monoclinic ZrO2, space group P21/c, doped with neodymium (6.25% of cation sites) and containing 1.56% compensating oxygen vacancies, lattice-matched to the polar phase's (001) plane under +2% biaxial strain, own minimum-energy orientation, cation disorder from a single Zr30Nd2O63 SQS; LDA (remark: not checked against measurements; 4f levels left out); calculated Eg (counting any defect levels): 3.34 eV
elementary step MoCl4(ads) + SiI3(ads) → MoCl3(ads) + SiClI3(ads) on Si-terminated hexagonal MoSi2(10-11); harmonic transition-state theory on RPBE//rev-vdW-DF2 (remark: the surface itself rearranges; an adsorbate has partly split; a lower path, on which other bonds change too, may exist); common logarithm of the rate constant of the forward reaction in s⁻¹ per site, at 200 °C and unit coverages: -0.6; common logarithm of the rate constant of the forward reaction in s⁻¹ per site, at 300 °C and unit coverages: 1.7; common logarithm of the rate constant of the forward reaction in s⁻¹ per site, at 400 °C and unit coverages: 3.4
gallium zinc oxide (amorphous, 1 Ga per 2 Zn), O atom (bonded to 1 Ga and 3 Zn; 3.66 Å from the defect) at interstitial H (charge +1; as a hydroxyl; nearest metals Zn at 2.2 Å, Ga at 2.5 Å, Zn at 2.5 Å, Zn at 2.9 Å and Ga at 3.0 Å); LAK on r2SCAN geometries (remark: such values missed their lab check; a learned potential made the glass; the sign means little, as η is near 1); ¹⁷O quadrupole coupling constant (C_Q): 3.51 MHz
shorted capacitor of wurtzite Al0.67Sc0.33N (0001) on Pt(111) and under Nb-ended NbN(111), 8 cation planes thick, ordered alloy with zigzag chains of the rarer cation, fcc Pt and rock-salt NbN strained to fit the film, abrupt single-domain model, at the top electrode; LDA on r2SCAN+rVV10 geometries (remark: the same calculation in r2SCAN+rVV10 missed its lab check; the top electrode is strained by up to 5.0%; a band edge is near the Fermi level in r2SCAN+rVV10, so carriers may spill into the film; includes any change in the interface's bonding); switching-induced shift of the electron injection barrier (P away from minus toward the electrode): 0.95 eV
amorphous In-Ga-Zn oxide (In:Ga:Zn = 2:3:1), O atom (bonded to 1 In, 1 Ga and 2 Zn; 3.13 Å from the defect) at interstitial H (charge -1; as H on metal; nearest metals Zn at 1.6 Å, Zn at 1.8 Å, In at 2.6 Å, Ga at 3.1 Å and Ga at 3.4 Å); r2SCAN (remark: such values missed their lab check; a learned potential made the glass; usually not the lowest form at this charge; includes a lasting rearrangement of the glass); ¹⁷O quadrupole coupling constant (C_Q): 1.91 MHz; asymmetry parameter of the nuclear quadrupole interaction: 0.69
SiH3 on Co/Si-terminated CoSi(100) with preadsorbed Cp (1.9 nm⁻²), slab area 1.56 × 10⁻¹⁴ cm² per cell; RPBE//rev-vdW-DF2 (remark: the same calculation in rev-vdW-DF2 missed its lab check on clean surfaces; the clean surface's cell may differ in width); E_ads − E_ads(clean surface), positive if weaker: -0.02 eV
the reaction SiI3N(C(CH3)(NCH3))(CH3)* → Me-amd* + SiI3* on Ni/Si-terminated NiSi(010) (axes b < a < c), Me-amd: N,N'-dimethylacetamidinate; harmonic transition-state theory on optB88-vdW//rev-vdW-DF2 (remark: the same calculation in rev-vdW-DF2 missed its lab check on barriers; the path may rise further; only an estimate, as no saddle converged; further bonds break past the saddle); log10 of the reaction probability per gas-surface collision at 300 °C: 0.0
ordered GeSe0.75S0.25 (P-1, #2), Si substituting for Se, alloy with ordered site occupancy, 2i crystallographic site with 3 adjacent germanium atoms, 2.57 Å away on average; r2SCAN+rVV10; Si–Ge nearest-neighbour bond length for charge -2: 2.46 Å; Δr(Si) from the lattice site, q = -2: 0.09 Å
aluminium nitride (AlN), Ti–Ga complex (Ti_Al–Ga_Al), charge 0, spin 1/2, about C1 symmetry, nucleus: Ti with 4 N at 1.96 to 2.05 Å, part of the defect and with the most spin; HSE06 (remark: not checked against measurements); ⁴⁷Ti quadrupolar coupling constant: -35.9 MHz; nuclear quadrupole coupling asymmetry η: 0.82
a-SiO2 with free OH (reconstructed) + 4.1 HCl nm⁻², recoil ejection of SiCl2 from the surface, 32.21 eV center-of-mass recoil of SiCl2 along the outward normal, with its Si atom 1.29 Å below the highest atom and 2 Si-O bonds to the substrate, cell area 1.45 nm², T = 0 K, one trajectory; r2SCAN molecular dynamics (remark: a learned potential made the glass); maximum atomic displacement in the slab as the SiCl2 clears the surface: 1.25 Å
O vacancy decorated with 2 H atoms in the interfacial region of Al2O3 on GaN(0001), Ga-face (0001) GaN/a-Al2O3 interface 1, 2.7 Å into the Al2O3; HSE06 (remark: one site in one model; includes a wider rearrangement of the stack; a lower structure may be missing; not checked against measurements); binding energy (positive if bound) relative to 2 separate atoms of interstitial H 5.1 Å into the amorphous Al2O3 (Fermi level at mid-gap of GaN): -3.63 eV; binding energy (positive if bound) relative to 2 separate atoms of interstitial H 5.1 Å into the amorphous Al2O3 (Fermi level at the CBM of GaN): 1.07 eV
slab model of the tetragonal ZrO2 (101) surface (P42/nmc, free-standing, 6 cation layers), indexed on a 3.6 × 3.6 × 5.2 Å cell, bare, doped with 1 N for O and 1 F for O per 45 Å² cell, dopants in the second cation layer; r2SCAN+rVV10 (remark: not checked against measurements); mean change on doping in the bond vectors of cation layer 1, counted from the face near the dopants: 0.42 Å; mean change on doping in the bond vectors of cation layer 2, counted from the face near the dopants: 0.37 Å; mean change on doping in the bond vectors of cation layer 3, counted from the face near the dopants: 0.20 Å; mean change on doping in the bond vectors of cation layer 4, counted from the face near the dopants: 0.07 Å; mean change on doping in the bond vectors of cation layer 5, counted from the face near the dopants: 0.02 Å; mean change on doping in the bond vectors of cation layer 6, counted from the face near the dopants: 0.02 Å
monoclinic hafnium dioxide, N–Zr complex (N_i–Zr_Hf), charge 0, spin 1/2, about C1 symmetry, nucleus: O with 1 Zr at 2.05 Å and 2 Hf at 2.06 to 2.10 Å, 3.67 Å from the atom with the most spin; PBEsol on HSE06 geometries (remark: this charge is never the stable one); ¹⁷O hyperfine coupling (Axx + Ayy + Azz)/3: -2.25 MHz; ¹⁷O dipolar hyperfine coupling T (A∥ = a_iso + 2T): -2.12 MHz; e²qQ/h for ¹⁷O: -0.70 MHz; N↑ − N↓ in the atom's Voronoi cell: 0.013 electrons
indium zinc oxide (amorphous, 1 In per 3 Zn), Zn atom (bonded to 4 O; 2.79 Å from the defect) at an O vacancy (charge +2; the missing O was bonded to 4 Zn; nearest metals Zn at 1.5 Å, Zn at 1.9 Å, Zn at 2.8 Å, Zn at 2.9 Å and Zn at 3.0 Å); LAK on r2SCAN geometries (remark: such values missed their lab check; a learned potential made the glass; includes a lasting rearrangement of the glass); C_Q (e²qQ/h) of ⁶⁷Zn: 25.8 MHz
gallium mononitride (GaN), vacancy–Be complex (V_Ga–Be_Ga), lowest-energy structure taken separately for each charge; r2SCAN (remark: not checked against measurements); ΔV_rel (q = -2, EF = EV): -4.2 Å³; V_rel (q = -2, EF = CBM): -15.6 Å³; biaxial strain coefficient of the formation energy ((001) plane, tensile strain positive) in charge state -2, Fermi energy at the valence-band maximum: 138 meV/%; strain derivative of the defect formation energy for uniaxial stress along [100] (tensile strain positive), charge state -2, EF at the VBM, minimum over defect orientations: 27 meV/%; strain coefficient of the formation energy (tension positive) for uniaxial loading along [100] with free lateral relaxation, most positive over orientations, charge -2, Fermi level at EV: 59 meV/%
bare Al(111) slab, C atom (bonded to 3 H and N; one of 6 alike) of intact adsorbed HfCp(NMe2)3, 0.91 nm⁻² coverage; r2SCAN on r2SCAN+rVV10 geometries; ground-state Bader charge of C: 0.36 e; highest minus lowest initial-state C 1s core-level shift (CLS) among like atoms: 0.43 eV
FeSi-type ruthenium monosilicide, Mn at an interstitial site; HSE06 (remark: a lower state may be missing; a charge may not be stable; this method missed its lab check); maximum stable charge state: 2 e; lowest stable charge state: -1 e
β-Si3N4 (P63/m), Ti on Si's site next to interstitial H, net spin 1 μB at charge 0 and 0 μB at charge -1, in a metastable form at charge -1; r2SCAN (remark: a lower electronic state was found; such values missed their lab check); Franck–Condon shift dFC in charge state 0, from the geometry of charge state -1: 1.24 eV; SHR in charge state 0, from the geometry of charge state -1: 24; effective vibrational quantum ħΩ at charge 0 along the generalized coordinate Q between charge states 0 and -1: 47 meV; Franck–Condon shift dFC in charge state -1, from the geometry of charge state 0: 0.88 eV; SHR in charge state -1, from the geometry of charge state 0: 18; effective vibrational quantum ħΩ at charge -1 along the generalized coordinate Q between charge states 0 and -1: 40 meV
amorphous In-Ga oxide (In:Ga = 1:2), O atom (bonded to 1 In and 2 Ga at 1.84 to 2.05 Å), defect-free, quenched sample 6; r2SCAN with semicore states (remark: such values missed their lab check; a learned potential made the glass); ¹⁷O quadrupole coupling constant (C_Q): 5.13 MHz
a shorted capacitor of wurtzite Al0.86Sc0.14N (0001) between Ir(111) electrodes, 8 cation planes thick, ordered alloy with zigzag chains of the rarer cation, fcc Ir strained to fit the film, abrupt single-domain model, planes counted from the interface that the polarization points away from; r2SCAN+rVV10 (remark: not checked against measurements); out-of-plane polar cation–anion displacement in cation layer 7: 0.57 Å; out-of-plane polar cation–anion displacement in cation layer 8: 0.60 Å
bare iridium (111) substrate, band of the rock of CH3 bonded to Ir (2 modes per cell) at the reacting site after the step SiMe3* → SiMe2* + Me* (earlier: SiMe3(NMe2) dissociates at its bond to NMe2), computational cell 1.0 nm² in area; r2SCAN+rVV10 (remark: such values missed their lab check in r2SCAN+rVV10; the product may have lower forms); ω_harm (lowest mode of the band): 760 1/cm; harmonic wave number of the uppermost mode in the band: 773 1/cm
cluster of 2 Sn atoms on a 4H-SiC(0001) surface whose top-layer Si atoms are each terminated by a single H, lowest-lying isomer found, unreacted with the support; HSE06+D3(BJ)//r2SCAN+rVV10 (remark: the same calculation in r2SCAN+rVV10 missed its lab check); Eb = [n E_adatom/slab − E_cluster/slab − (n − 1) E_slab]/n: 0.90 eV; detachment energy of one atom to an isolated adatom: 1.79 eV; cluster binding energy per atom with respect to atoms in vacuum (> 0 if bound): 1.55 eV
the aqueous oxidation of the Ga-P bond of Ga(OH)2(H2O)-PH2 (a cluster model of GaP) by H2O2, 1 further explicit water, etchant at 1 mol/L, multistep oxidation; ωB97M-V/SMD//B3LYP-D4 (remark: this method missed its lab check; probably too high, as this functional overestimates saddles with a long O-O bond; includes the metal's uptake of water; the metal may hold too few waters); electronic energy of the third transition state relative to the separated reactants (P-O forms, Ga-P breaks, O-O breaks and H transfer): 49.9 kJ/mol
As2Se3 (C2/m), Be on As's site, on the 4i site with 6 Se neighbours at a mean 2.68 Å; DD-RSH-CAM (remark: a charge may not be stable; this method missed its lab check); maximum stable charge state: 1 e; lowest stable charge state: -1 e
gallium zinc oxide (amorphous, 5 Ga per 1 Zn), Ga atom (bonded to 4 O; 3.92 Å from the defect) at interstitial H (charge -1; as a hydroxyl; nearest metals Ga at 2.2 Å, Zn at 2.5 Å, Ga at 2.5 Å, Ga at 2.7 Å and Ga at 3.1 Å); HSE06 on r2SCAN geometries (remark: such values missed their lab check; a learned potential made the glass; metals trap two of the electrons; includes a lasting rearrangement of the glass); ⁷¹Ga quadrupole coupling constant (C_Q): -17.4 MHz
InAl3As4 (P-43m), vanadium (V, which isn't a vacancy) on In's site, an ordered alloy, with the pure elements as reservoirs; r2SCAN with HSE06 band edges (remark: not checked against measurements); defect formation energy at mid-gap: 0.70 eV; most stable charge state with the Fermi level at midgap: 0.00 e
In-Ga-Zn oxide (amorphous, 1:3:2 metal atomic ratio), O atom (bonded to 2 In and 1 Ga; 3.01 Å from the defect) at an O vacancy (charge +2; the missing O was bonded to 2 Ga and 1 Zn; nearest metals Ga at 1.9 Å, Zn at 2.1 Å, Ga at 2.6 Å, Ga at 3.2 Å and Zn at 3.3 Å); LAK on r2SCAN geometries (remark: such values missed their lab check; a learned potential made the glass); ¹⁷O quadrupole coupling constant (C_Q): 3.75 MHz
gallium zinc oxide (amorphous, 2 Ga per 1 Zn), O atom (bonded to 1 Ga and 2 Zn; 3.90 Å from the defect) at an O vacancy holding one H (charge -1; as H on metal; the missing O was bonded to 2 Ga and 2 Zn; nearest metals Ga at 1.8 Å, Zn at 2.1 Å, Zn at 2.1 Å, Ga at 2.4 Å and Ga at 3.3 Å); HSE06 on r2SCAN geometries (remark: such values missed their lab check; a learned potential made the glass; metals trap two of the electrons; includes a lasting rearrangement of the glass); ¹⁷O quadrupole coupling constant (C_Q): -4.64 MHz
reduced-density amorphous InGaZnO4 (ρ = 5.53 g cm⁻³), O atom (bonded to 1 In, 1 Ga and 2 Zn; 2.47 Å from the defect) at an O vacancy with one H 2.2 Å away (charge -1; as H on metal; the missing O was bonded to 2 In and 1 Ga; the metals nearest to the vacant site are In at 1.4 Å, In at 1.9 Å, Ga at 2.9 Å, Zn at 3.0 Å and Ga at 3.1 Å); LAK on r2SCAN geometries (remark: such values missed their lab check; a learned potential made the glass; it may ionize in a larger cell; metals trap two of the electrons, and in HSE06 such forms are almost never as stable as charge +1; the sign means little, as η is near 1); ¹⁷O quadrupole coupling constant (C_Q): 4.21 MHz
elemental ruthenium (Ru) (P6_3/mmc, #194), Ta_Ru + N_i defect complex, 96 atoms in the defect-free supercell; r2SCAN; d(Ta–N) in the lowest-energy structure found: 2.05 Å
La2O3(0001) (hexagonal, hydroxylated, 10.0 OH/nm²), Cl atom (bonded to La of the surface; accepting 4 H bonds from O; one of 2 alike) of reacted SiH2Cl2 (split into SiH2 (on O) and 2 × Cl (on La)), 0.83 nm⁻² coverage; HSE06 ΔSCF on r2SCAN+rVV10 geometries (remark: not checked against measurements; one of several forms of this termination; the surface is metastable, as it has a lower form; other products may be lower; a little less sure, as it converged slowly); chemical shift ΔEb of the chlorine 2p3/2 binding energy relative to chlorine bonded to silicon in SiH2Cl2 vapour: -4.63 eV
O vacancy in the vicinity of the a-InGaZn4O7/a-HfO2 interface, 0.6 angstroms inside the InGaZn4O7 (amorphous) from interface 1; r2SCAN (remark: one site in one model; one charge is only metastable; the defect moves or rebonds away from this site; a lower state of another sort isn't counted; a lower structure may be missing; the same calculation in HSE06 missed its lab check); E(+2/+1) − EV, with EV of amorphous InGaZn4O7: 2.68 eV